First-principles data

Calculations on KInH in R-3m with r2SCAN+rVV10 yield an intensity reflection coefficient at 450 nm of 37 %, an intensity reflection coefficient at 550 nm of 41 %, an intensity reflection coefficient at 633 nm of 35 % and an intensity reflection coefficient at 650 nm of 34 %.
With r2SCAN meta-GGA, we obtain for Sr2AgSn6 in Amm2 an intensity reflection coefficient at 450 nm of 55 %, an intensity reflection coefficient at 550 nm of 61 %, an intensity reflection coefficient at 633 nm of 66 % and an intensity reflection coefficient at 650 nm of 66 %.
With r2SCAN meta-GGA, we obtain for V4W4Mo3 in I4/mmm an intensity reflection coefficient at 450 nm of 56 %, an intensity reflection coefficient at 550 nm of 56 %, an intensity reflection coefficient at 633 nm of 59 % and an intensity reflection coefficient at 650 nm of 60 %.
Calculations on BaGaGe in P-6m2 with r2SCAN meta-GGA yield an intensity reflection coefficient at 450 nm of 34 %, an intensity reflection coefficient at 550 nm of 44 %, an intensity reflection coefficient at 633 nm of 39 % and an intensity reflection coefficient at 650 nm of 37 %.
Calculations on Y2RhSi3 in P6/mmm with r2SCAN meta-GGA yield an intensity reflection coefficient at 450 nm of 41 %, an intensity reflection coefficient at 550 nm of 49 %, an intensity reflection coefficient at 633 nm of 51 % and an intensity reflection coefficient at 650 nm of 51 %.
With r2SCAN meta-GGA, we obtain for Sc5Rh6Zn in Immm an intensity reflection coefficient at 450 nm of 34 %, an intensity reflection coefficient at 550 nm of 45 %, an intensity reflection coefficient at 633 nm of 57 % and an intensity reflection coefficient at 650 nm of 59 %.
Calculations on Ir3Te4Se2 in C2/m with r2SCAN meta-GGA yield an intensity reflection coefficient at 450 nm of 50 %, an intensity reflection coefficient at 550 nm of 45 %, an intensity reflection coefficient at 633 nm of 46 % and an intensity reflection coefficient at 650 nm of 47 %.
With r2SCAN+rVV10, we obtain for In2TiTa2Se6 in C2/m an intensity reflection coefficient at 450 nm of 31 %, an intensity reflection coefficient at 550 nm of 38 %, an intensity reflection coefficient at 633 nm of 42 % and an intensity reflection coefficient at 650 nm of 42 %.
Calculations on YPd15In4 in P4/mmm with r2SCAN meta-GGA yield an intensity reflection coefficient at 450 nm of 56 %, an intensity reflection coefficient at 550 nm of 64 %, an intensity reflection coefficient at 633 nm of 64 % and an intensity reflection coefficient at 650 nm of 63 %.
With r2SCAN meta-GGA, we obtain for Au5SnGe in P4/mmm an intensity reflection coefficient at 450 nm of 62 %, an intensity reflection coefficient at 550 nm of 66 %, an intensity reflection coefficient at 633 nm of 69 % and an intensity reflection coefficient at 650 nm of 70 %.
Calculations on Mg7Bi3N2 in Cmmm with r2SCAN+rVV10 yield an intensity reflection coefficient at 450 nm of 38 %, an intensity reflection coefficient at 550 nm of 38 %, an intensity reflection coefficient at 633 nm of 31 % and an intensity reflection coefficient at 650 nm of 31 %.
Calculations on Mo9NiSi6 in I-42m with r2SCAN meta-GGA yield an intensity reflection coefficient at 450 nm of 52 %, an intensity reflection coefficient at 550 nm of 58 %, an intensity reflection coefficient at 633 nm of 60 % and an intensity reflection coefficient at 650 nm of 61 %.
With r2SCAN meta-GGA, we obtain for CaMgGa in Pnma an intensity reflection coefficient at 450 nm of 58 %, an intensity reflection coefficient at 550 nm of 63 %, an intensity reflection coefficient at 633 nm of 67 % and an intensity reflection coefficient at 650 nm of 66 %.
Calculations on Ti4NbC3N2 in R-3m with r2SCAN meta-GGA yield an intensity reflection coefficient at 450 nm of 33 %, an intensity reflection coefficient at 550 nm of 29 %, an intensity reflection coefficient at 633 nm of 32 % and an intensity reflection coefficient at 650 nm of 34 %.
Calculations on Sr2AgGa5 in Cmcm with r2SCAN meta-GGA yield an intensity reflection coefficient at 450 nm of 58 %, an intensity reflection coefficient at 550 nm of 56 %, an intensity reflection coefficient at 633 nm of 57 % and an intensity reflection coefficient at 650 nm of 57 %.
Calculations on Ta3RuPt2 in Pmma with r2SCAN meta-GGA yield an intensity reflection coefficient at 450 nm of 52 %, an intensity reflection coefficient at 550 nm of 58 %, an intensity reflection coefficient at 633 nm of 60 % and an intensity reflection coefficient at 650 nm of 60 %.
Calculations on NiAlGe in P4/nmm with r2SCAN meta-GGA yield an intensity reflection coefficient at 450 nm of 40 %, an intensity reflection coefficient at 550 nm of 47 %, an intensity reflection coefficient at 633 nm of 43 % and an intensity reflection coefficient at 650 nm of 42 %.
With r2SCAN meta-GGA, we obtain for Ca2MgNi2 in C2/c an intensity reflection coefficient at 450 nm of 55 %, an intensity reflection coefficient at 550 nm of 59 %, an intensity reflection coefficient at 633 nm of 60 % and an intensity reflection coefficient at 650 nm of 61 %.
Calculations on MnZr2N3 in Immm with r2SCAN meta-GGA yield an intensity reflection coefficient at 450 nm of 36 %, an intensity reflection coefficient at 550 nm of 42 %, an intensity reflection coefficient at 633 nm of 40 % and an intensity reflection coefficient at 650 nm of 38 %.
Calculations on ScPd6Pb in P4/mmm with r2SCAN meta-GGA yield an intensity reflection coefficient at 450 nm of 62 %, an intensity reflection coefficient at 550 nm of 60 %, an intensity reflection coefficient at 633 nm of 58 % and an intensity reflection coefficient at 650 nm of 58 %.
Calculations on TiMo2AlC2 in P63/mmc with r2SCAN meta-GGA yield an intensity reflection coefficient at 450 nm of 47 %, an intensity reflection coefficient at 550 nm of 44 %, an intensity reflection coefficient at 633 nm of 48 % and an intensity reflection coefficient at 650 nm of 48 %.
Calculations on Ba2Pt3AgIn4 in P-4m2 with r2SCAN meta-GGA yield an intensity reflection coefficient at 450 nm of 47 %, an intensity reflection coefficient at 550 nm of 63 %, an intensity reflection coefficient at 633 nm of 61 % and an intensity reflection coefficient at 650 nm of 61 %.
With r2SCAN meta-GGA, we obtain for La8AuAl2 in C2/m an intensity reflection coefficient at 450 nm of 66 %, an intensity reflection coefficient at 550 nm of 65 %, an intensity reflection coefficient at 633 nm of 65 % and an intensity reflection coefficient at 650 nm of 65 %.
With r2SCAN meta-GGA, we obtain for Ag4Ga3Al in C2/m an intensity reflection coefficient at 450 nm of 80 %, an intensity reflection coefficient at 550 nm of 80 %, an intensity reflection coefficient at 633 nm of 79 % and an intensity reflection coefficient at 650 nm of 79 %.
Calculations on Y3Au2Al7 in Cmmm with r2SCAN meta-GGA yield an intensity reflection coefficient at 450 nm of 51 %, an intensity reflection coefficient at 550 nm of 52 %, an intensity reflection coefficient at 633 nm of 50 % and an intensity reflection coefficient at 650 nm of 51 %.
Calculations on ordered SrGa2.5Al1.5 in P-4m2 with r2SCAN meta-GGA yield an intensity reflection coefficient at 450 nm of 63 %, an intensity reflection coefficient at 550 nm of 60 %, an intensity reflection coefficient at 633 nm of 58 % and an intensity reflection coefficient at 650 nm of 57 %.
Calculations on Ca2ZnIn in P4/mmm with r2SCAN meta-GGA yield an intensity reflection coefficient at 450 nm of 57 %, an intensity reflection coefficient at 550 nm of 53 %, an intensity reflection coefficient at 633 nm of 60 % and an intensity reflection coefficient at 650 nm of 61 %.
With r2SCAN meta-GGA, we obtain for AuCu3-type YPt3 an intensity reflection coefficient at 450 nm of 69 %, an intensity reflection coefficient at 550 nm of 59 %, an intensity reflection coefficient at 633 nm of 50 % and an intensity reflection coefficient at 650 nm of 48 %.
With r2SCAN meta-GGA, we obtain for Ca2Pd3ZnSi4 in P-4m2 an intensity reflection coefficient at 450 nm of 45 %, an intensity reflection coefficient at 550 nm of 59 %, an intensity reflection coefficient at 633 nm of 65 % and an intensity reflection coefficient at 650 nm of 67 %.
With r2SCAN meta-GGA, we obtain for YMg4Ni2 in P42/mnm an intensity reflection coefficient at 450 nm of 67 %, an intensity reflection coefficient at 550 nm of 67 %, an intensity reflection coefficient at 633 nm of 60 % and an intensity reflection coefficient at 650 nm of 61 %.
With r2SCAN meta-GGA, we obtain for Sr2Ir4GaGe3 in P-4m2 an intensity reflection coefficient at 450 nm of 53 %, an intensity reflection coefficient at 550 nm of 50 %, an intensity reflection coefficient at 633 nm of 57 % and an intensity reflection coefficient at 650 nm of 57 %.
With r2SCAN meta-GGA, we obtain for Chevrel-phase BaMo6S8 an intensity reflection coefficient at 450 nm of 40 %, an intensity reflection coefficient at 550 nm of 43 %, an intensity reflection coefficient at 633 nm of 39 % and an intensity reflection coefficient at 650 nm of 39 %.